DFT results

When the etch step H(g) → H (on its neighbour Si), with the surface's Si-Si parted (the first reaction of H• near the Si-Si dimer bond of (*O)(*Si)(*SiH)SiH; O inserted in one of its back bonds) on Si(100)-(2×1):H with one H on each dimer atom (1.18 nm² slab cell) is calculated with r²SCAN+rVV10, the r(Si–H) for the newly formed bond, product is 1.51 Å.